Computed values

Q: What does DFT-r2SCAN give for Ir14Mo10Ru15Zn21 (C2/m, No. 12)?
A: The ΔEf is -0.21 eV per atom.

Task: estimate the DFT-PBEsol result for AlBe3CuO5 (R3m, No. 160).
Answer: ΔEf -2.53 eV per atom

Task: estimate the DFT-r2SCAN result for CLu3Ru (P4/mmm, No. 123).
Answer: ΔEf -0.42 eV per atom

Task: estimate the r2SCAN+rVV10 result for BiLiSr4Te3 (Pmmn, No. 59).
Answer: ΔEf -1.66 eV per atom

Q: What does DFT-r2SCAN give for F2Sc (P21/c, No. 14)?
A: The ΔEf is -3.54 eV per atom.

Task: estimate the DFT-r2SCAN result for GaAl3O6 (R-3).
Answer: ΔEf -2.88 eV per atom

Q: What does r2SCAN+U give for CsO8TlW2 (P-3, No. 147)?
A: The ΔEf is -1.94 eV per atom.

Task: estimate the DFT-r2SCAN result for GaLi2Pt (F-43m, No. 216).
Answer: ΔEf -0.69 eV per atom

Task: estimate the r2SCAN+rVV10 result for C2F2O5 (P41212, No. 92).
Answer: ΔEf -0.99 eV per atom

Q: What does DFT-r2SCAN give for Al3Zn (Pm-3m, No. 221)?
A: The ΔEf is 0.04 eV per atom.

Task: estimate the DFT-r2SCAN result for CaO5Sr4 (P2/m, No. 10).
Answer: ΔEf -2.94 eV per atom

Task: estimate the DFT-HSE06 result for O6PdZn4 (C2/m, No. 12).
Answer: ΔEf -1.10 eV per atom

Q: What does r2SCAN+rVV10 give for AgCd2GaTe4 (I-42m, No. 121)?
A: The ΔEf is -0.40 eV per atom.

Task: estimate the DFT-r2SCAN result for Ir3Ru3V2 (P-6m2, No. 187).
Answer: ΔEf -0.36 eV per atom

Q: What does DFT-r2SCAN give for LaPd3Si (P4mm, No. 99)?
A: The ΔEf is -0.92 eV per atom.

Task: estimate the DFT-r2SCAN result for NaAcN2H2 (Cm).
Answer: ΔEf -0.75 eV per atom

Task: estimate the DFT-r2SCAN result for NaScSnO4 (P21/c).
Answer: ΔEf -2.59 eV per atom

Task: estimate the DFT-r2SCAN result for Pt2SbSn (P-6m2, No. 187).
Answer: ΔEf -0.53 eV per atom

Q: What does DFT-r2SCAN give for K3Nb2O9Ta (Cmm2, No. 35)?
A: The ΔEf is -2.83 eV per atom.

Task: estimate the DFT-r2SCAN result for Ga4O16V7 (R-3m, No. 166).
Answer: ΔEf -2.39 eV per atom

Q: What does DFT-r2SCAN give for GeRu4SnTa2 (P-3m1, No. 164)?
A: The ΔEf is -0.14 eV per atom.

Q: What does r2SCAN+U give for Ba7BiCu4Ir4O24 (P1, No. 1)?
A: The ΔEf is -1.78 eV per atom.

Task: estimate the r2SCAN+rVV10 result for Nb2Se9 (P-1).
Answer: ΔEf -0.59 eV per atom

Q: What does r2SCAN+rVV10 give for Cl28Tl4UY7 (P1, No. 1)?
A: The ΔEf is -2.39 eV per atom.